First-principles data

wurtzite GaN in P63mc, Rh on Ga's site, charge -1, spin 3/2, about C3v symmetry, nucleus: Ga with 4 N at 1.93 to 1.95 Å, 6.38 Å from the atom with the most spin, mean of 6 alike by PBEsol on HSE06 geometries (remark: the sign means little, as η is near 1) => ⁶⁹Ga quadrupole coupling constant -3.65 MHz
monoclinic gallium oxide, Ga-site Hf neighboring a Ga vacancy, charge -1, spin 1/2, on the Ga site with 4 O at a mean 1.84 Å and the Ga site with 4 O at a mean 1.84 Å, about Cs symmetry, nucleus: Ga with 4 O at 1.83 to 1.86 Å, 3.27 Å from the atom with the most spin, mean of 2 alike by PBEsol on HSE06 geometries (remark: this charge is never the stable one) => ⁶⁹Ga quadrupole coupling constant 13.6 MHz, spin density integrated over the atom's Voronoi cell -0.001 electrons